thermal ALD of RuAl on Al-terminated RuAl(100) from RuCl4, then Al(CH3CH(CH2)CH3)3 (doses: 10 Pa for 2 s then 100 Pa for 10 s, with 5 s purges) was studied in a mean-field microkinetic model on r²SCAN+rVV10//rev-vdW-DF2 (worse than guessing on published processes) (remark: this model missed its lab check; growth from the precursor alone may be false; the precursor may be bound too weakly, as this method favours another spin; no growth of RuAl; that may be false, as this functional puts deposition too far uphill; the co-reactant alone keeps depositing its own metal), where its net Al gain per ALD cycle at a substrate temperature of 100 °C equals 0.00 atoms/nm², its net Ru gain per ALD cycle at a substrate temperature of 100 °C equals 0.00 atoms/nm², its net Al gain per ALD cycle at a substrate temperature of 200 °C equals 0.00 atoms/nm² and its net Ru gain per ALD cycle at a substrate temperature of 200 °C equals 0.00 atoms/nm².
a thermal ALD recipe for Al₃Ta that doses TaCl₅, Al(N(CH₃)₂)3 and H₂ in that order onto the Al-terminated Al₃Ta(110) substrate (doses: 10 Pa for 2 s then 100 Pa for 10 s then 100 Pa for 10 s, with 5 s purges) was studied in a mean-field microkinetic model on r²SCAN+rVV10//rev-vdW-DF2 (worse than guessing on published processes) (remark: this model missed its lab check; saturation is unsure, as dense layers rebuild the surface; no growth of Al3Ta, with solid AlN favoured; that may be false, as this functional puts deposition too far uphill), where its net Al gain per ALD cycle at a substrate temperature of 100 °C equals -0.0052 atoms/nm² and its net Ta gain per ALD cycle at a substrate temperature of 100 °C equals 0.00 atoms/nm².
Within a mean-field microkinetic model on RPBE//rev-vdW-DF2 (worse than guessing on published processes), thermal ALD of NiAl on Al/Ni-terminated NiAl(110) from Ni(dmap)2, then Al(CH3)2Cl, then H2 (doses: 10 Pa for 2 s then 100 Pa for 10 s then 100 Pa for 10 s, with 5 s purges, dmap: 1-dimethylamino-2-propoxide) (remark: this model missed its lab check; growth from the precursor alone may be false; the model has no sink for the precursor's carbon, so any that stays limits growth; no growth of NiAl; that may be false, as this functional puts deposition too far uphill) is found to have a net Al gain per ALD cycle at a substrate temperature of 100 °C of 0.00 atoms/nm², a net Ni gain per ALD cycle at a substrate temperature of 100 °C of 0.00 atoms/nm², a net Al gain per ALD cycle at a substrate temperature of 400 °C of 0.00 atoms/nm² and a net Ni gain per ALD cycle at a substrate temperature of 400 °C of 0.00 atoms/nm².
thermal ALD of CuAl on Al/Cu-terminated η2-CuAl(001) (axes b < c < a) from [Cu(Me-amd)]2, then AlCl3, then H2 (doses: 10 Pa for 2 s then 100 Pa for 10 s then 100 Pa for 10 s, with 5 s purges, Me-amd: N,N'-dimethylacetamidinate) was studied in a mean-field microkinetic model on rev-vdW-DF2 (worse than guessing on published processes) (remark: this model missed its lab check; growth from the precursor alone may be false; the precursor already loosens a ligand as it lands; the model has no sink for the precursor's carbon, so any that stays limits growth; saturation is unsure, as dense layers rebuild the surface; unlimited, CVD-like growth from an endless supply of gas, off the film's composition, with solid C favoured), where its net Al gain per ALD cycle at a substrate temperature of 400 °C equals 0.00 atoms/nm² and its net Cu gain per ALD cycle at a substrate temperature of 400 °C equals 110 atoms/nm².